Si–O bond cleavage by H2O in the titanium silicate cluster Si(OH)₃-OTi(OH)₃ in aqueous solution, pure water, 3 explicit water molecules added, via the associative pathway by ωB97M-V/C-PCM//B3LYP-D4 (remark: this method missed its lab check; the metal has fewer neighbors than in many solids, so may react far more easily than its film; the metal may hold too few waters; forms with a further bridge, which can be much lower, were left out) → largest free energy barrier at 25 °C measured from the reactants or any preceding minimum 68.8 kJ/mol, log10(k_Eyring/s⁻¹) per bond at 25 °C in pure water 0.7
4H-SiC (P63mc), interstitial H next to interstitial N, 4H polytype, charge +1, Cs symmetry, local vibrational mode: the 3rd highest of 5, mainly a stretch of C-N by PBEsol at r2SCAN's lattice → harmonic vibrational wavenumber 1365 1/cm
gaseous (SiCl3)2O⁻, doublet, anion of: hexachlorodisiloxane by ωB97X-D3(BJ) → energy of zero-point vibrations 0.415 eV
HF-mediated Si–O bond cleavage of Si(OH)₃-OH in water, 1 M etchant, 2 more waters treated explicitly, associative channel by r2SCAN-D4/SMD//B3LYP-D4 (remark: this method missed its lab check; in ωB97M-V/SMD it lies below a neighboring minimum, so is no barrier from that side) → Gibbs free energy of TS2 (2 H transfers) relative to the separated reactants at 25 °C 37.4 kJ/mol
amorphous In₂O₃ (a-In₂O₃), O atom (bonded to 4 In at 2.16 to 2.30 Å), quenched, defect-free, sample ID 1 by r2SCAN with semicore states (remark: such values missed their lab check; a learned potential made the glass; the sign means little, as η is near 1) → C_Q (e²qQ/h) of ¹⁷O 1.41 MHz
the gas-phase reaction SeMe(SiH3) → SeMe + SiH3 by PBE0-D3(BJ) → initial-state Se-Si bond length for the ligand that is lost 2.265 Å, summed Wiberg-Mayer bond order to the departing ligand 1.02, relaxed force constant of the breaking bond 210 N/m, Σq_Bader over the atoms of the leaving ligand, reactant state 0.60 e, ΔE_elec for dissociation into unrelaxed fragments 325 kJ/mol
gaseous CH2F, name: fluoromethyl radical by ωB97X-D3(BJ) → harmonic frequency 1 of 6 (lowest to highest) 553 1/cm, harmonic frequency 2 of 6 (lowest to highest) 1181 1/cm, harmonic frequency 3 of 6 (lowest to highest) 1206 1/cm, harmonic frequency 4 of 6 (lowest to highest) 1475 1/cm, harmonic frequency 5 of 6 (lowest to highest) 3154 1/cm, harmonic frequency 6 of 6 (lowest to highest) 3308 1/cm
the gas-phase dissociation CoFCl2 → CoCl2 + F by ωB97M-V//ωB97X-D3(BJ) (remark: not checked against measurements) → 0 K bond dissociation energy 2.63 eV
solid Sn(S2CNEt2)2(Me)2, molecular solid, space group: C2/c, formula units per primitive cell: 6 by r2SCAN-D4//rev-vdW-DF2 (remark: the same calculation in rev-vdW-DF2 missed its lab check on differences between like compounds; melting and decomposition are ignored; this method overstates metal-organics' vapor pressures, on average over tenfold) → log₁₀[p_vap(25 °C)/Pa] -4.1, log₁₀[p_vap(150 °C)/Pa] 2.4, log₁₀[p_vap(200 °C)/Pa] 4.1, log₁₀[p_vap(250 °C)/Pa] 5.4, T_sub(P_vap = 1 Torr) 415 K
zincblende Al₀.₇₅Sc₀.₂₅N with 8.33% of the cations replaced by Zn and 8.33% of the anions by O, zero stress, one Al₃₂Sc₁₂Zn₄N₄₄O₄ special quasirandom structure (SQS) by r2SCAN+rVV10 (remark: not checked against measurements) → relative energy (wurtzite phase = 0) 98.0 meV per formula unit
amorphous HfO2 with 6.7 OH per nm², reaction [C4H9O3P]H* + Ru(EtCp)2 → [C4H9O3P]Ru(EtCp)* + EtCpH (Ru(EtCp)2 = bis(ethylcyclopentadienyl)ruthenium) at a full inhibitor layer of butylphosphonic acid (bound by BuPO3H2 + OH* → PC4H10O3* + H2O; 3.3 per nm²), less one molecule per cell,, 1.19 nm² cell by ωB97M-V//r2SCAN+rVV10 (remark: not checked against measurements; from a constrained structure, not a true saddle; one patch of a glass that a learned potential made) → energy of the transition state with respect to the separated reactants 1.61 eV, activation energy from the adsorbed state 3.01 eV
a free-standing (001) film of 4 cation layers cut from polar orthorhombic (Pca21) ZrO2, polar axis c, with 2 H2O taken up on each face per 27 Å² cell, faces named by its polarization as cut by r2SCAN+rVV10 (remark: not checked against measurements; the film left that phase as it relaxed, and what it became depends on the search) → cation-plane spacing d(1–2), numbered inwards from the face at the positive end of the polarisation 2.753 Å, cation-plane spacing d(2–3), numbered inwards from the face at the positive end of the polarisation 2.388 Å, cation-plane spacing d(3–4), numbered inwards from the face at the positive end of the polarisation 2.750 Å
dissociation of SiOC(CH₃)(CHC(CH₃)(O))* into acac* and Si* on Ir(211), acac: acetylacetonate by harmonic transition-state theory on optB88-vdW//rev-vdW-DF2 (remark: the same calculation in rev-vdW-DF2 missed its lab check on barriers; a much lower path may exist; an earlier saddle may be higher; no saddle, and the path may rise further) → log10 kf(200 °C) in s⁻¹ -0.4, log10 kf(300 °C) in s⁻¹ 2.1, log10 kf(400 °C) in s⁻¹ 3.7, log10 of the reverse rate constant in s⁻¹ at 300 °C, per site at unit coverages 2.6
anatase titanium(IV) oxide, Ge(Ti), charge +1, spin 1/2, about Cs symmetry, nucleus: O with 1 Ge at 1.88 Å and 2 Ti at 1.93 to 2.04 Å, 2.64 Å from the atom with the most spin, mean of 2 alike by HSE06 → ¹⁷O principal hyperfine coupling constant (smallest in magnitude) -0.54 MHz, oxygen-17 hyperfine interaction tensor eigenvalue with the middle absolute value -0.69 MHz, ¹⁷O A-tensor eigenvalue of largest magnitude -20.9 MHz, core spin-polarisation contribution to A_iso(¹⁷O) 5.42 MHz
a free-standing (101) film of 6 cation layers cut from tetragonal (P42/nmc) ZrO2, indexed on a 3.6 × 3.6 × 5.2 Å cell, bare, doped with 2 Gd for Zr and 1 O vacancy per 45 Å² cell, dopants in the outermost cation layer by LDA on r2SCAN+rVV10 geometries (remark: not checked against measurements) → dissolution energy of bixbyite Gd₂O₃ with displaced host cations forming monoclinic ZrO₂ -0.762 eV per Gd, change in vacuum-level offset upon doping (face nearer the dopants minus far face) -0.15 eV
F dopant at the O site of amorphous In-Ga-O with cation ratio In:Ga = 1:5, charge -1, as a fluoride ion, with two electrons trapped near it, with F bonded to Ga at 1.94 Å by r²SCAN (remark: a learned potential made the glass; in a larger cell the conduction band may take its electrons) → largest harmonic vibrational wavenumber with only the defect atoms free to move 362 1/cm, QTAIM charge of that F atom -0.82 e
the aqueous cleavage of the Si-O bond of Si(OSiH3)2(OH)-OSiH3 (a cluster model of SiO2) by NH2O⁻, 3 further explicit waters, etchant at 1 mol/L, associative path by ωB97M-V/SMD//B3LYP-D4 (remark: this method missed its lab check; the change with temperature is unreliable; B3LYP-D4 and ωB97M-V disagree, so the saddle may be misplaced; a lower path may exist) → largest free energy barrier at 80 °C measured from the reactants or any preceding minimum 65.4 kJ/mol, log10 k (Eyring, per bond, k in s⁻¹, 80 °C, 1 M etchant) 3.2
free pair of neutral germanium and tungsten atoms, sign convention: + for a positive W end, state: lowest found by scalar-relativistic r2SCAN → dipole moment with the atoms 0.35 Å apart -1.92 D, dipole moment with the atoms 0.4 Å apart -0.86 D, dipole moment with the atoms 0.45 Å apart 0.19 D, dipole moment with the atoms 0.5 Å apart 2.13 D, dipole moment with the atoms 0.6 Å apart 5.65 D, dipole moment with the atoms 0.7 Å apart 4.56 D
dissociation of adsorbed CH₃CNCH₂ into adsorbed CH₂CNCH₂ and H on the Al/Rh-terminated RhAl(110) surface by harmonic transition-state theory on optB88-vdW//rev-vdW-DF2 (remark: the same calculation in rev-vdW-DF2 missed its lab check on barriers) → log10 kf(200 °C) in s⁻¹ 6.4, log10 kf(300 °C) in s⁻¹ 7.5, log10 kf(400 °C) in s⁻¹ 8.3, log10 of the reverse rate constant in s⁻¹ at 300 °C, per site at unit coverages 5.9
wurtzite ZnO (P63mc), Sb on Zn's site, charge +3, no free-carrier scattering, 1e20 defects/cm³ by r2SCAN + T-matrix and Boltzmann transport (remark: this method missed its lab check on dopants that give free carriers; the defect's scattering is probably a little low; the change in the bonds probably reaches beyond the atoms calculated; the longest shear waves are probably too slow) → average phonon-defect scattering rate at 0.5 THz 0.57 ns⁻¹, average phonon-defect scattering rate at 1 THz 8.9 ns⁻¹
gas-phase reaction CH3N(CH3)CH2CHNCH3 → CH3NCHCH2 + N(CH3)2 by a collision-limit estimate on CCSD(T)//PBE0-D3(BJ) with Lindemann falloff (remark: not checked against measurements) → log10(k_max / s⁻¹) at 300 °C in 100 Pa N₂, with k_max an upper bound on the rate constant -5.8
gaseous 1,3-butadiene, C atom (bonded to H and 2 C; one of 2 alike), free gas-phase molecule by r2SCAN on r2SCAN+rVV10 geometries → Bader effective charge of carbon in the ground state -0.07 e, net Bader charge of the core-ionized carbon atom, core-hole charge included -1.22 e
Si₃₂C₁₆O₄₈H₃₂ supercell representing OSG (SiCOH) with one CH₂ bridge per three oxygen bridges, reaction Si-O + HBr → Si-Br + H-O of one molecule with one Si-O bond, scission of a representative 1.62 Å bond, with 4 O around the attacked silicon and 2 Si subtending 136° at the leaving oxygen by rev-vdW-DF2 on r2SCAN+rVV10 geometries (remark: barely checked against measurements; the glass is a bond-switching model; probably about 0.2 eV too low, to judge by coupled cluster on molecules; the attacked bond doesn't fully break) → transition state energy ETS (referenced to the free gas and pristine glass) 1.37 eV, ETS − E(lowest state of the molecule beside the bond) 0.97 eV
hexagonal Ti₂AlC (P6₃/mmc, No. 194), V_C–B complex, relative to the defect-free crystal, B adjacent to 6 Ti, B₂H₆ as B source and H₂ as by-product, pure C as reservoir for the removed C by r2SCAN+rVV10 on rescaled r2SCAN geometries (remark: not checked against measurements) → dissolution energy neglecting zero-point vibrations 1.62 eV, solution energy E_sol with r²SCAN ZPE 1.30 eV
SiCl₂(CH₃)₂(ads) → SiCl₂CH₃(ads) + CH₃(ads) on Ru(0001) by optB88-vdW//rev-vdW-DF2 (remark: the same calculation in rev-vdW-DF2 missed its lab check; the path may rise further; only an estimate, as no saddle converged; further bonds break past the saddle) → activation energy from the adsorbed reactant 0.27 eV, Ea,app (from the gas-phase reactant) -0.50 eV
tetragonal YCu₂Si₂ (I4/mmm, No. 139), r2SCAN-relaxed structure by r2SCAN with spin–orbit coupling + Boltzmann transport with a constant mean free path (remark: the same calculation in r2SCAN missed its lab check) → apparent carrier density 1/(e·abs(⟨RH⟩)) at 295 K 1.89 ×10²² cm⁻³, Hall mobility per nm of mean free path at 295 K 2.06 cm2/V·s
pristine p(2×2)-reconstructed Ge(100) with buckled dimers, Ge atom (in GeH3; bonded to 3 H, and to Ge of the surface) of reacted GeH4 (split into GeH3 (on Ge) and H (on Ge)), adsorption density 0.78 nm⁻² by r2SCAN on r2SCAN+rVV10 geometries (remark: other products may be lower) → Bader effective charge of germanium in the ground state 0.95 e, net Bader charge of the core-ionized germanium atom, core-hole charge included 0.84 e, adsorbate's uptake of Bader electrons in response to core ionisation (overstates the charge transfer) 0.59
gaseous IrCp(NMe3), name: (cyclopentadienyl)(trimethylamine)iridium by ωB97X-D3(BJ) → Hirshfeld charge on Ir -0.07 e, Hirshfeld charge on the Cp ligand -0.16 e, Hirshfeld charge on the trimethylamine ligand 0.24 e, net Hirshfeld spin population at the Ir site 1.52, Hirshfeld ρ_spin(Cp) 0.35, Hirshfeld spin population on the trimethylamine ligand 0.12
tetragonal (P42/nmc) HfO2 with La on 6.25% of the cation sites and compensating vacancies on 1.56% of the O sites, clamped to the polar phase's (001) plane at -1% biaxial strain, in its own lowest orientation, one quasi-random Hf30La2O63 cell by r2SCAN+rVV10 (remark: not checked against measurements; the tetragonal cell is distorted, and is tetragonal only on average) → computed band gap Eg (counting any defect levels) 4.65 eV
amorphous InGaZnO4, Ga atom (bonded to 4 O; 3.38 Å from the defect) at interstitial H (charge -1; as a hydroxyl; nearest metals Zn at 2.4 Å, Zn at 2.6 Å, In at 2.8 Å, In at 2.8 Å and In at 2.9 Å) by HSE06 on r2SCAN geometries (remark: such values missed their lab check; a learned potential made the glass; it may ionize in a larger cell; metals trap two of the electrons, and in HSE06 such forms are almost never as stable as charge +1) → ⁷¹Ga quadrupolar coupling constant C_Q 11.3 MHz
tetragonal zirconium trialuminide (I4/mmm, No. 139), Alᵢ, near-⟨001⟩ Al-Al split interstitial on the Al site, D023 phase by RPBE + dilute-defect thermodynamics with r2SCAN vibrations (remark: not checked against measurements) → base-10 logarithm of the equilibrium number of defects per lattice site at 400 °C in the stoichiometric compound -15.4, base-10 logarithm of the equilibrium number of defects per lattice site at 400 °C in off-stoichiometric material with 0.2 at.% excess aluminum -13.0, base-10 logarithm of the equilibrium number of defects per lattice site at 400 °C in off-stoichiometric material with 0.2 at.% excess zirconium -17.3
AlSb (F-43m), Ga on Al's site, with the pure elements as reservoirs by r2SCAN+rVV10 with HSE06 band edges (remark: not checked against measurements) → E_form (EF at midgap) 0.08 eV, lowest-formation-energy charge state at midgap 0.00 e